1. Zr (zirconium) (#194), B_i, B at its preferred site, with 6 Zr in its coordination shell: r2SCAN shortest B-Zr interatomic distance 2.33 Å, separation of the boron atom from the closest ideal B-neighboring zirconium lattice site 2.27 Å